## amorphous InGaZnO4 cooled from the melt at 270 K/ps, In atom (bonded to 5 O; 3.19 Å from the defect) at interstitial H (charge -1; as a hydroxyl; nearest metals Zn at 2.5 Å, In at 2.5 Å, In at 2.7 Å, Zn at 2.7 Å and Zn at 2.8 Å)
LAK on r²SCAN geometries results
remark: such values missed their lab check, which had only other elements; a learned potential made the glass; the structure isn't a minimum in HSE06; it may ionize in a larger cell; metals trap two of the electrons, and in HSE06 such forms are almost never as stable as charge +1; includes a lasting rearrangement of the glass
quadrupole coupling C_Q of ¹¹⁵In: 291 MHz